{"formula": "AlTa3", "sg": "Pm-3n, #223", "case": "zirconium substitutional on tantalum (Zr_Ta), 1 out of 24", "xc": "r²SCAN", "substitutional energy [eV]": 0.21}